First-principles data

formula	space group	case	method	remark	result
antipolar o-Hf0.5Zr0.5O2 (Pbca) containing 12.5% Y and 6.25% Ge on a cation basis plus compensating V_O on 3.12% of the O sublattice	-	no applied stress, one SQS realization with cell contents Hf13Zr13Y4Ge2O62	r2SCAN	not checked against measurements	short lattice constant of the pseudocubic cell 5.058 Å; intermediate axis length of the pseudocubic unit cell 5.123 Å; longest edge of the pseudocubic cell 5.249 Å
orthorhombic OsB2	Pmmn	r2SCAN-relaxed structure, a < c < b	HSE06 + Boltzmann transport with a constant relaxation time	the same calculation in r2SCAN missed its lab check on Hall coefficients for a constant mean free path; the mean Hall coefficient's sign depends on the scattering that is assumed	weak-field ordinary Hall coefficient at 295 K with the magnetic field along the a axis 0.502 ×10⁻¹⁰ m³/C; weak-field ordinary Hall coefficient at 295 K with the magnetic field along the b axis 1.71 ×10⁻¹⁰ m³/C; 295 K low-field ordinary Hall coefficient (B along c, electrons negative, holes positive) 4.21 ×10⁻¹⁰ m³/C; directionally averaged low-field Hall coefficient R_0 at T = 295 K 2.14 ×10⁻¹⁰ m³/C